Calculated properties

With PBE0-D3(BJ)/SMD//B3LYP-D4, we obtain for the reaction SiH2(SiH3)-SiH3 + F⁻ (Si-Si cleavage, aqueous, Si cluster model) (2 further explicit waters, etchant at 1 mol/L, associative path) (remark: this method missed its lab check) a free energy of the pre-reaction complex with respect to the isolated reactants at 25 °C of 33.5 kJ mol⁻¹, a G(TS1) − G(separated reactants) for Si–F formation at 25 °C of 52.9 kJ mol⁻¹, a free-energy difference at 25 °C (first intermediate, an adduct, minus separated reactants) of 46.0 kJ mol⁻¹, a free energy of intermediate 2, with the bond cleaved and a new group on the centre, relative to the isolated reactants at 25 °C of 91.8 kJ mol⁻¹, a Gibbs energy at 25 °C of the third activated complex (formation of the Si–O bond and transfer of hydrogen) taking the separated reactants as zero of 89.5 kJ mol⁻¹ and a product-complex free energy at 25 °C, referenced to the free reactants of -15.0 kJ mol⁻¹.
With DFT (r2SCAN), we obtain for O_i near the a-HfO2/a-In2O3 interface (1.7 Å into the amorphous HfO2 from interface 2, bonded to 2 In + 1 O at charge +2, bonded to 2 Hf + 1 In at charge -2) (remark: one site in one model; one charge is only metastable; the defect moves or rebonds away from this site; not converged with the cell's size; the same calculation in HSE06 missed its lab check) a Fermi level above the amorphous In2O3 VBM at which charge states 0 and -1 have equal formation energy of 1.67 eV.